SiO<sub>2</sub> on Si<sub>0.5</sub>Ge<sub>0.5</sub>(001) coherently strained to Si, Si dangling bond (backed by two Si and one Ge, a model of the Pb1 centre) near the interface, 1.0 Å into the Si0.5Ge0.5 from interface 1, total charge 0, reaction: Si-H → H in one of that atom's back bonds | RPBE + transition-state theory with a kT/h prefactor (remark: one path at one site in one model; the same calculation in HSE06 missed its lab check) | common logarithm of the forward rate coefficient in s⁻¹, with zero-point correction, at 125 °C: -9.3 | common logarithm of the forward rate coefficient in s⁻¹, with zero-point correction, at 400 °C: 0.0